[RPBE on rev-vdW-DF2 geometries] Nb single atom on pristine 1H-phase NbS2 monolayer, free-standing (remark: not checked against measurements): barrier to cross the sheet from its landing position = 2.65 eV